First-principles data

r²SCAN predicts that an O atom (bonded to 2 In, 1 Ga and 1 Zn at 1.90 to 2.30 Å) in amorphous InGaZnO4 with a low mass density of 4.75 g cm⁻³ (quenched sample no. 2, free of defects) (remark: such values missed their lab check; a learned potential made the glass) has a ¹⁷O NMR quadrupolar coupling parameter C_Q of -1.05 MHz and an EFG asymmetry parameter η of 0.36.
HSE06 gives H-decorated O vacancy near the interface of amorphous SiO2 on amorphous InGaZnO4 (a-InGaZnO4 side of interface 1, d = 1.3 Å) (remark: one site in one model; shallow levels aren't counted; the passivant doesn't stay bonded at the defect; includes a wider rearrangement of the stack) a thermodynamically stable charge state for all Fermi levels in the gap of amorphous InGaZnO4 of 3 e.
r2SCAN-D4//ωB97X-D3(BJ) predicts that dissociative electron ionisation of an isolated IrF2Cl molecule into IrFCl⁺, atomic fluorine and 2 outgoing electrons (remark: not checked against measurements) has a thermochemical threshold E_th(0 K) of 13.52 eV.
r2SCAN+rVV10//rev-vdW-DF2 gives the reaction Ti(N(CH3)2)3Cp(g) + 2 [AlCl3]2(g) + 13/2 H2(g) → Al3Ti(s) + AlHCl2(g) + 3 CH3NCH2(g) + 5/2 C2H4(g) + 10 HCl(g) (remark: this method missed its lab check, putting depositions too far uphill) an electronic energy of reaction of 18.27 eV, a Gibbs free energy change at 200 °C for gaseous reactants and products each at 1 bar of 12.47 eV, a Gibbs free energy change at 300 °C for gaseous reactants and products each at 1 bar of 11.32 eV and a Gibbs free energy change at 400 °C for gaseous reactants and products each at 1 bar of 10.18 eV.
r2SCAN+rVV10 predicts that the etch step (*N)2SiF2 + HCl(g) → (*N)SiClF2 + *NH (HCl breaking the Si-N back bond; once the site has reacted with 1 HF) on amorphous Si3N4 surface bearing 4.3 fluorine atoms and 4.3 NH groups per square nanometer (at the silicon atom that originally has 1.58 and 1.58 Å Si-F bonds and 1.72 and 1.74 Å Si-N bonds, losing the 1.72 Å bond, 1.16 nm² per cell) (remark: its edge-sharing tetrahedra may be unusually reactive; one patch of a glass that a learned potential made; one site of one small amorphous model; the surface is metastable, as it has a lower form) has a theoretical E_g of the thin slab with adsorbed products, surface states included of 4.20 eV.
r2SCAN+rVV10 gives P42/nmc-phase Hf0.5Zr0.5O2 whose cation sites are 18.8% Ga and whose O sites are 4.69% vacant, the vacancies compensating the dopant (stress-free, Hf13Zr13Ga6O61 SQS supercell, one configuration) (remark: not checked against measurements; the tetragonal cell is distorted, and is tetragonal only on average) a shortest lattice parameter of the pseudocubic cell of 5.029 Å, an intermediate-length cell edge in the pseudocubic setting of 5.070 Å and a max(a_pc, b_pc, c_pc) of 5.169 Å.
r²SCAN gives Se incorporated on the O sublattice (Se_{O}) in alpha-quartz silica (in the q = 0 charge state) a q_Bader(O) for one atom 5.3 Å from the defect center of -1.62 e.
HSE06 on r2SCAN geometries predicts that an O atom (bonded to 2 In and 1 Ga; 2.69 Å from the defect) at an O vacancy (charge 0; the missing O was bonded to 1 In and 2 Ga; nearest metals Ga at 1.3 Å, Ga at 1.6 Å, In at 2.2 Å, In at 3.4 Å and Ga at 3.4 Å) in amorphous In-Ga-Zn-O (In:Ga:Zn = 1:4:1) (remark: such values missed their lab check; a learned potential made the glass) has a ¹⁷O NMR quadrupolar coupling parameter C_Q of 5.49 MHz.
r2SCAN-D4//ωB97X-D3(BJ) predicts that an intermediate of the gas-phase ligand exchange Pt(CH3)3Cp + AlH3 → PtH(CH3)3 + AlH2Cp (singlet, both breaking and forming bonds present) (remark: not checked against measurements) has a relative enthalpy ΔH at 298 K (isolated reactants taken as zero) of -146.8 kJ mol⁻¹.
LAK on r2SCAN geometries gives heavily doped SiGe (F-43m) with 0.926% substitution of Ge by Ga ([Ga] = 2.2×10²⁰ cm⁻³) (long-range-ordered alloy, regularly spaced neutral dopants, constrained to the pristine r2SCAN cell, no SO coupling) (remark: not checked against measurements) a number of free holes contributed by each dopant atom of 1.
a collision-limit estimate on ωB97M-V//PBE0-D3(BJ) predicts that the gas-phase reaction BMe2(OPh) → BMe2 + OPh (remark: not checked against measurements) has an upper bound on log10(k∞/s⁻¹) at 200 °C of -35.5, an upper bound on log10(k∞/s⁻¹) at 300 °C of -25.9 and an upper bound on log10(k∞/s⁻¹) at 400 °C of -19.1.
RPBE gives the Σ11 (332) STGB with a [1-10] tilt axis in fcc Au (remark: the same calculation in r2SCAN missed its lab check) a GB energy of 0.265 J/m2.